DFT results

Compound & Space group & System & Functional & Remark & Result \\
\hline
CuLaRhZn (11$\bar{2}$0) & #160 & 4.3 Å thin film & HSE06 & doubtful: it includes the strain energy of another functional's geometry & surface energy 1.13 J/m2 \\
ordered GeTe$_{0.5}$Se$_{0.5}$ & #10 & - & LDA & doubtful: it includes the strain energy of another functional's geometry & energy of mixing from GeTe and GeSe in the R-3m structure 7.339 meV/atom \\
AlRuZr & #189 & - & PET-OMat-S (machine-learned potential) & - & lowest optical phonon at the zone centre (negative if imaginary) 113.9 cm⁻¹ \\
Sb8TeSe2 & C2/m & - & HSE06 & - & calculated band gap 0.00 eV \\
barium disilicide (BaSi$_{2}$) & #212 & V$_{\mathrm{Si}}^{0}$ center, Si-rich case, periodic cell with 24 atoms & PBEsol & - & formation energy 1.12 eV \\
AgCaLaTe$_{3}$ (110) & #11 & 7.7 Å thin film & HLE16 & - & ionization potential 5.63 eV \\
AgAl$_{3}$Ge$_{2}$La$_{3}$ & #157 & Ge$_{\mathrm{i}}^{0}$ center, 27-atom supercell, referenced to the pure elements & N12 & doubtful: it includes the strain energy of another functional's geometry & formation energy 0.40 eV \\
CN$_{6}$NbW$_{6}$ & #156 & - & PET-OMat-S (machine-learned potential) & - & shear modulus (Hill average) 150.4 GPa; Young's modulus (Hill average) 395.4 GPa; elastic constant C11 611.7 GPa; elastic constant C12 205.6 GPa; elastic constant C13 239.4 GPa; elastic constant C33 600.6 GPa \\
Cs$_{2}$Te$_{3}$ & #71 & V$_{\mathrm{Te}}^{0}$ center (4-fold site), simulation box of 35 atoms & PBEsol & doubtful: the moment doesn't fit the electron count, so bands are partly filled on this k-mesh & net spin moment of the cell 0.753 μB; largest spin moment on one atom 0.070 μB \\
IrSiTa & #62 & V$_{\mathrm{Ta}}^{0}$ center, 24-atom supercell, referenced to the pure elements & r2SCAN+D3(BJ)-ATM & doubtful: it includes the strain energy of another functional's geometry & formation energy 3.17 eV \\
Pt$_{3}$Ru$_{2}$ (10$\bar{1}$1) & #166 & 7.0 Å thin film & r²SCAN & - & calculated band gap 0.00 eV \\
Cr6PdRh & Pm-3 & - & revTPSS & - & calculated band gap 0.00 eV \\
Ba$_{4}$O$_{9}$Ta$_{2}$ & #176 & Br$_{\mathrm{O}}$ center (4-fold site), 1 in every 18 substituted & vdW-DF2 & - & net spin moment of the cell 1 μB \\
Ag$_{5}$Cu$_{3}$ (100) & #107 & 9.9 Å thin film & WC & doubtful: it includes the strain energy of another functional's geometry & surface energy 1.39 J/m2 \\
La2Ni4AuSb3 & P-4m2 & Ag substituting for Au, 1 in 4 & PET-OMAD-S (machine-learned potential) & - & substitution energy 0.44 eV \\
Al$_{4}$CoCuRu$_{2}$ & - & (110)-oriented film, ~8 Å thick, outermost Al replaced by Ni & PBEsol & - & mean distance to the nearest neighbour 2.426 Å; height between the outermost atoms 6.205 Å; distance from a replaced site to the nearest atom of the rest of the film 2.359 Å \\